Computed values

Q: What does DFT (r2SCAN) give for InAgCuLa (F-43m)?
A: The nearest neighbours (Cu–In) is 3.05 Å and the nearest neighbours (La–Ag) is 3.05 Å.

Q: What does DFT (r2SCAN) give for Sn2Ga3Mg8 (Cmmm)?
A: The nearest neighbours (Mg–Ga) is 2.84 Å and the nearest neighbours (Mg–Sn) is 2.88 Å.

Task: estimate the r²SCAN+rVV10 result for Bi3CuTb5 (P-62m).
Answer: nearest neighbours (Cu–Cu) 2.70 Å, nearest neighbours (Tb–Cu) 2.79 Å, nearest neighbours (Tb–Bi) 3.14 Å and nearest neighbours (Tb–Tb) 3.18 Å

Q: What does r²SCAN+rVV10 give for CrAgTl2S4 (C2/c)?
A: The nearest neighbours (Cr–S) is 2.14 Å, the nearest neighbours (Ag–S) is 2.53 Å and the nearest neighbours (Tl–S) is 3.03 Å.

Task: estimate the r²SCAN+rVV10 result for Bi2Pb5Te2Se6 (P-3m1).
Answer: nearest neighbours (Bi–Te) 3.04 Å and nearest neighbours (Pb–Se) 3.06 Å

Task: estimate the DFT (r2SCAN) result for Ag2SeCl (P21/c).
Answer: nearest neighbours (Se–Se) 2.43 Å, nearest neighbours (Ag–Cl) 2.50 Å and nearest neighbours (Ag–Se) 2.54 Å

Task: estimate the DFT (r2SCAN) result for ScAuBaS3 (P21/m).
Answer: nearest neighbours (Au–S) 2.50 Å, nearest neighbours (Sc–S) 2.56 Å and nearest neighbours (Ba–S) 3.12 Å

Task: estimate the DFT (r2SCAN) result for monoclinic silver dimolybdate (P21/c).
Answer: nearest neighbours (Mo–O) 1.74 Å and nearest neighbours (Ag–O) 2.30 Å